DFT results

Q: What does RPBE ΔSCF on r²SCAN+rVV10 geometries give for a surface W atom (bonded to 10 W, and to 2 Cl of the adsorbate; 0.1 Å above the adsorbate-free surface's top heavy atom) beside reacted SnCl4 (split into Sn (on W) and 4 × Cl (on W)) on pristine W(110) (adsorption density 0.88 nm⁻²) (remark: its lab check passed, but had no case like this; other products may be lower)?
A: The BE(W 4f7/2) relative to the Fermi edge with single-line experimental calibration is 31.45 eV and the ΔE<sub>B</sub>(W 4f7/2) relative to the substrate line is 0.06 eV.